interstitial H in a non-crystalline In-Ga-Mg mixed oxide (In:Ga:Mg = 1:1:1 by moles of metal), avg. over sites by DD-PBE0 (remark: a learned potential made the glass; leaves out levels buried in the valence band, so may be too shallow) -> occupied Kohn-Sham level of H relative to the CBM, charge state -1 -3.55 eV